Crystal; Space group; System; Method; Remark; Result
OPt3S5Zn; #38; -; DFT-PBE; -; electronic density of states near the Fermi level (within about 0.4 eV) 0.237 states/eV per atom
AsCl2PSn2; #6; freestanding sheet, 3L; PET-OMat-S+D3(BJ) (machine-learned potential); -; cleavage energy Ecl 0.32 J/m2
Ge2InO7Y; #5; -; DFT-PBEsol; doubtful: it includes the strain energy of another functional's geometry; formation enthalpy -2.16 eV atom⁻¹
PtPdGe2; Pmn21; (010) surface, 17.2 Å film; DFT-PBEsol; -; specific surface energy 1.59 J/m2
GeO4Ti; #65; (010)-oriented surface, 16.1-Å-thick slab; vdW-DF-cx; doubtful: it includes the strain energy of another functional's geometry; specific surface energy 1.26 J/m2
CNNbTi; #123; (110)-oriented surface, 6.5-Å-thick slab; DFT-PBEsol; -; electronic density of states near the Fermi level (within about 0.2 eV) 0.398 states/eV per atom
AsFeLi; #129; (100)-oriented surface, 7.6-Å-thick slab; DFT-PBEsol; -; electron work function 4.19 eV
Y3TlZnAs4; P-43m; -; PET-OMat-S (machine-learned potential); -; formation enthalpy -0.77 eV atom⁻¹